| Crystal | Symmetry | Case | Theory | Remark | A$_{iso}$(⁶⁹Ga) [MHz] | Anisotropic part (A∥ − a$_{iso}$)/2 of the ⁶⁹Ga hyperfine interaction [MHz] |
|---|---|---|---|---|---|---|
| wurtzite gallium nitride | P6$_{3}$mc | $\mathrm{v_{Ga}}$-$\mathrm{Sn_{Ga}}$ complex, charge 0, spin 1, about Cs symmetry, nucleus: Ga with 4 N at 1.93 to 1.95 Å, 1.93 Å from the atom with the most spin, mean of 2 alike | PBEsol on HSE06 geometries | the isotropic part lacks core polarization | -43.5 | 0.19 |